Simulation summary

Calculations on LiCrW₂O₈ (C2/c) with r²SCAN+U yield a nearest neighbours (W–O) of 1.79 Å, a nearest neighbours (Cr–O) of 1.96 Å and a nearest neighbours (Li–O) of 2.06 Å.
With r²SCAN, we obtain for WCr₂Ga (P4/mmm) a nearest neighbours (W–Cr) of 2.60 Å and a nearest neighbours (Cr–Ga) of 2.63 Å.
Calculations on Na6VO5Br (F-43m) with r²SCAN yield a nearest neighbours (V–O) of 1.72 Å, a nearest neighbours (Na–O) of 2.25 Å and a nearest neighbours (Na–Br) of 3.38 Å.
With r²SCAN, we obtain for BiGa₂AlO₆ (C2/c) a nearest neighbours (Al–O) of 1.74 Å, a nearest neighbours (Ga–O) of 1.81 Å and a nearest neighbours (Bi–O) of 2.29 Å.
Calculations on RhPtGe₂ (Pmc2₁) with r²SCAN yield a nearest neighbours (Rh–Ge) of 2.45 Å and a nearest neighbours (Pt–Ge) of 2.48 Å.
Calculations on Ir₂ZnB (Cmcm) with r²SCAN yield a nearest neighbours (Ir–B) of 2.18 Å and a nearest neighbours (Zn–B) of 2.56 Å.
Calculations on Sr2CuTeS5 (Cmc21) with r²SCAN yield a nearest neighbours (Cu–S) of 2.17 Å, a nearest neighbours (Te–S) of 2.45 Å and a nearest neighbours (Sr–S) of 2.94 Å.
With r²SCAN, we obtain for CmS (Fm3̄m) a nearest neighbours (Cm–S) of 2.81 Å.
With r²SCAN, we obtain for LaNiRhSi₂ (I4̄m2) a nearest neighbours (Ni–Si) of 2.39 Å, a nearest neighbours (Rh–Si) of 2.39 Å and a nearest neighbours (La–Si) of 3.18 Å.
Calculations on Cs₂SrPu₂O₇ (I4/mmm) with r²SCAN yield a nearest neighbours (Pu–O) of 1.97 Å, a nearest neighbours (Sr–O) of 2.85 Å and a nearest neighbours (Cs–O) of 3.10 Å.
Calculations on Ag2GeSiTe4 (Fmm2) with r²SCAN+rVV10 yield a nearest neighbours (Si–Te) of 2.50 Å, a nearest neighbours (Ag–Te) of 2.77 Å and a nearest neighbours (Ge–Te) of 2.80 Å.
Calculations on Ag₆CuF₈ (C2/m) with r²SCAN yield a nearest neighbours (Cu–F) of 1.89 Å and a nearest neighbours (Ag–F) of 2.40 Å.
Calculations on Cs₄Sc₆CCl₁₃ (I4₁/amd) with r²SCAN+rVV10 yield a nearest neighbours (Sc–C) of 2.24 Å, a nearest neighbours (Sc–Cl) of 2.57 Å and a nearest neighbours (Cs–Cl) of 3.38 Å.
With r²SCAN, we obtain for NiPd₇Cu₄ (P1̄) a nearest neighbours (Ni–Pd) of 2.60 Å and a nearest neighbours (Pd–Cu) of 2.60 Å.
Calculations on C₄H₉CaCl₂N₃O₁₁ (P1̄) with r²SCAN+rVV10 yield a nearest neighbours (O–H) of 0.97 Å, a nearest neighbours (N–H) of 1.01 Å, a nearest neighbours (C–H) of 1.08 Å, a nearest neighbours (C–O) of 1.26 Å, a nearest neighbours (C–N) of 1.33 Å and a nearest neighbours (O–Cl) of 1.43 Å.
Calculations on La₆Mg₂CoRu (Fm3̄m) with r²SCAN yield a nearest neighbours (La–Co) of 2.69 Å, a nearest neighbours (La–Ru) of 2.76 Å and a nearest neighbours (La–Mg) of 3.86 Å.